Simulation summary

1. amorphous SiO$_{2}$ film surface with an areal OH density of 4.1/nm², inhibitor layer of 1,2,4-triazole (bound by triazole + OH* → C2H2N3* + H2O), 1.45 nm² cell: HSE06-D3(BJ)//r2SCAN+rVV10 (remark: r2SCAN+rVV10 missed its lab check on layers' densities and losses; one patch of a glass that a learned potential made; the slab has a lower form; this layer may not form) mean reaction energy of the molecules added between 0 and 0.7 per nm² 0.02 eV, mean reaction energy of the molecules added between 0.7 and 1.4 per nm² 0.60 eV, mean reaction energy of the molecules added between 1.4 and 2.1 per nm² 0.26 eV, mean reaction energy of the molecules added between 2.1 and 2.8 per nm² 0.63 eV